formula	symmetry	case	method	remark	result
C11b Cr2Al	I4/mmm, no. 139	Si_Al, 20% Si doping	AM05	-	DOS near E_F (about ±0.4 eV) 0.753 states/eV per atom
Cu4SiGeO8	I-4m2, no. 119	-	vdW-DF-cx	-	DOS near E_F (about ±0.4 eV) 0.561 states/eV per atom; Cu2SiO4–Cu2GeO4 mixing energy (I41/amd endmembers as reference) -1.588 meV per atom
Ga3PAsSb	P3m1	neutral As vacancy, 24-atom cell	DFT (LDA)	-	DOS near E_F (about ±0.4 eV) 0.222 states/eV per atom
Ti2Ta3Nb2C7	R3m, no. 160	-	DFT (PBE)	-	DOS near E_F (about ±0.4 eV) 0.310 states/eV per atom
TiSnTaS6	P3m1, no. 156	-	PBE+D3(BJ)	-	DOS near E_F (about ±0.4 eV) 0.256 states/eV per atom
TaMoS4	P-6m2, no. 187	Cl_S (next to 3 Mo), 1-in-16 replacement	DFT (LDA)	-	DOS near E_F (about ±0.4 eV) 0.405 states/eV per atom
WHfO4	Pmmm, no. 47	Nb_Hf (site 2 of 2), 1-in-6 replacement	rSCAN	doubtful: the cells may differ in a second way, such as a distortion that only some of them made, so their differences needn't come from the stated change	DOS near E_F (about ±0.4 eV) 0.459 states/eV per atom
Mg2Ni3Ga	R-3m, no. 166	-	DFT (r2SCAN)	-	DOS near E_F (about ±0.4 eV) 0.516 states/eV per atom
epsilon-TaN	P-62m, no. 189	neutral V_Ta (6-fold site), supercell size: 36 atoms	DFT (PBE)	-	DOS near E_F (about ±0.4 eV) 0.200 states/eV per atom
Zr3WCoRuSi3	Pm, no. 6	-	rSCAN	-	DOS near E_F (about ±0.4 eV) 0.450 states/eV per atom
ZrSnSe4	P2/m, no. 10	I_Se (next to 2 Sn and 1 Zr), 1-in-16 replacement	PBE+D3(BJ)	-	DOS near E_F (about ±0.4 eV) 0.210 states/eV per atom
Ti	Fm-3m, no. 225	-	rev-vdW-DF2	-	DOS near E_F (about ±0.4 eV) 1.639 states/eV per atom
Ti3NbSi4	Pmmm	-	revTPSS	-	DOS near E_F (about ±0.4 eV) 0.580 states/eV per atom
W3Ge2Si4	I4/mmm	neutral Ge vacancy, 36-atom cell	DFT (PBE)	-	DOS near E_F (about ±0.4 eV) 0.286 states/eV per atom
ScSn2	I41/amd	Hf substituting for Sc, 25% Hf	rSCAN	-	DOS near E_F (about ±0.4 eV) 0.411 states/eV per atom
Pt10In2AsP	Pmmm	Ga substituting for Pt (site 5 of 5), 10% Ga	DFT (LDA)	-	DOS near E_F (about ±0.4 eV) 0.333 states/eV per atom
YAl2	Fd-3m	-	PBEsol+SOC	-	DOS near E_F (about ±0.4 eV) 0.525 states/eV per atom
InGaNAs	R3m	-	DFT (PBEsol)	doubtful	DOS near E_F (about ±0.4 eV) 0.094 states/eV per atom
TaNb3Se8	P2/m, no. 10	neutral V_Se (site 2 of 4), supercell size: 24 atoms	GFN1-xTB (tight binding)	-	DOS near E_F (about ±0.4 eV) 1.300 states/eV per atom
NbSb5O6	I4/mmm, no. 139	-	r2SCAN+rVV10	-	DOS near E_F (about ±0.4 eV) 0.212 states/eV per atom
ReFeAs	P-62m, no. 189	Ni_Fe, 16.7% Ni doping	DFT (PBE)	doubtful	DOS near E_F (about ±0.4 eV) 0.750 states/eV per atom; spin polarisation near the Fermi level 3.08 %; net spin magnetization integrated over the cell 1.404 μ_B; maximum local spin moment 0.945 μ_B
FeCo3	P4/mmm	-	DFT (r2SCAN)	-	DOS near E_F (about ±0.4 eV) 0.699 states/eV per atom; spin polarisation near the Fermi level -64.52 %; maximum local spin moment 2.896 μ_B
HfZr7N8	C2/m, no. 12	-	DFT (PBE)	-	DOS near E_F (about ±0.4 eV) 0.318 states/eV per atom
BaGe2	Fddd	-	DFT (LDA)	-	DOS near E_F (about ±0.4 eV) 0.373 states/eV per atom
Ru2Ir2CuAl3	I-4m2	-	DFT (PBEsol)	-	DOS near E_F (about ±0.4 eV) 0.734 states/eV per atom
MoNbS4	P-6m2	neutral Mo vacancy, under -1.2% of biaxial strain in the (0001) plane, 24-atom cell	GFN1-xTB (tight binding)	-	DOS near E_F (about ±0.4 eV) 0.804 states/eV per atom
CaF2-type PtGa2	-	-	revPBE	doubtful	DOS near E_F (about ±0.4 eV) 0.433 states/eV per atom
Hf2IrPtSi2	Pmc21	neutral Si-on-Ir antisite, 24-atom cell	DFT (r2SCAN)	-	DOS near E_F (about ±0.4 eV) 0.360 states/eV per atom
TaNbN2	P-6m2, no. 187	neutral V_N, supercell size: 48 atoms	DFT (PBEsol)	-	DOS near E_F (about ±0.4 eV) 0.250 states/eV per atom
Si7C	P-43m	neutral Si vacancy (next to 1 C), 32-atom cell	DFT (PBEsol)	-	DOS near E_F (about ±0.4 eV) 0.229 states/eV per atom
Ta6InPb	Pm-3, no. 200	neutral V_Pb, supercell size: 32 atoms	DFT (PBEsol)	-	DOS near E_F (about ±0.4 eV) 1.165 states/eV per atom
MoAl2	P4/mmm, no. 123	W_Mo, 1-in-12 replacement	r2SCAN+SOC	-	DOS near E_F (about ±0.4 eV) 0.397 states/eV per atom